DFT results

## Y2CoNi3 (R-3m, rhombohedral)
r2SCAN meta-GGA results
computed band-gap energy: 0.00 eV

## EuY2Te4 (P2/m)
r2SCAN+rVV10 results
computed band-gap energy: 0.00 eV

## Nd7NiBr12 (R-3, rhombohedral)
r2SCAN+rVV10 results
remark: 4f levels left out
computed band-gap energy: 0.27 eV

## Nb4MnRu3 (P4/mmm, tetragonal)
r2SCAN meta-GGA results
computed band-gap energy: 0.00 eV

## CsNa2Pb2Br7 (I4/mmm, tetragonal)
HSE06 hybrid DFT results
computed band-gap energy: 2.60 eV

## C16H21AlClN (P-1, triclinic)
HSE06 hybrid DFT results
computed band-gap energy: 5.13 eV

## Cs3AlH6 (Fm-3m, cubic)
HSE06 hybrid DFT results
computed band-gap energy: 3.43 eV

## Ba5In5Si (P-6m2)
r2SCAN meta-GGA results
computed band-gap energy: 0.00 eV

## Pd9AgAl2 (P4/mmm)
r2SCAN meta-GGA results
computed band-gap energy: 0.00 eV

## EuAl2Si2O8 (P-3, trigonal)
HSE06 hybrid DFT results
computed band-gap energy: 2.97 eV

## MgAu6Ge (I4/mmm)
HSE06 hybrid DFT results
computed band-gap energy: 0.00 eV

## ScZnIn (Imm2)
r2SCAN meta-GGA results
computed band-gap energy: 0.00 eV

## NiMnI4 (R-3m)
HSE06 hybrid DFT results
computed band-gap energy: 2.23 eV

## Cs3HSe2O8 (C2/m)
GW (G₀W₀@r2SCAN) results
computed band-gap energy: 7.68 eV

## LiZr2(PO4)3 (R-3c)
r2SCAN meta-GGA results
computed band-gap energy: 4.92 eV

## SrLaCuGaO5 (Cc)
r2SCAN+U results
computed band-gap energy: 1.45 eV

## Cs2Pa3OsO12 (R-3m, rhombohedral)
HSE06 hybrid DFT results
computed band-gap energy: 1.09 eV

## BaPt2Ga (R-3m, rhombohedral)
r2SCAN meta-GGA results
computed band-gap energy: 0.00 eV

## SrFe2Cl8 (C2/c)
HSE06 hybrid DFT results
computed band-gap energy: 3.60 eV

## BaSrMgAs2 (Cmc21, orthorhombic)
HSE06 hybrid DFT results
computed band-gap energy: 1.66 eV

## IrZn5 (Cmmm, orthorhombic)
r2SCAN meta-GGA results
computed band-gap energy: 0.00 eV

## ordered Sr0.5Ca0.5AgBr3 (R3, rhombohedral)
HSE06 hybrid DFT results
computed band-gap energy: 3.43 eV

## RbReF6 (R-3m, rhombohedral)
HSE06 hybrid DFT results
computed band-gap energy: 1.83 eV

## CaPu2Br6 (C2/m, monoclinic)
HSE06 hybrid DFT results
computed band-gap energy: 1.22 eV

## thallous chromate (Tl2CrO4) (Pnma, orthorhombic)
HSE06 hybrid DFT results
computed band-gap energy: 3.30 eV

## Fe2Rh4Pt3 (P-1)
r2SCAN meta-GGA results
computed band-gap energy: 0.00 eV

## V3SIBr6 (Cm, monoclinic)
r2SCAN+U+rVV10 results
computed band-gap energy: 0.92 eV

## BaCo2O4 (Pmmn, orthorhombic)
HSE06 hybrid DFT results
computed band-gap energy: 3.72 eV

## Rb3AuGe4 (Pmmn, orthorhombic)
HSE06 hybrid DFT results
computed band-gap energy: 1.31 eV

## La2CePt3Sn3 (Amm2, orthorhombic)
r2SCAN meta-GGA results
computed band-gap energy: 0.00 eV

## Sr2CaIrO6 (I4/m)
r2SCAN meta-GGA results
computed band-gap energy: 0.55 eV

## ScSn2 (I41/amd, tetragonal)
r2SCAN meta-GGA results
computed band-gap energy: 0.00 eV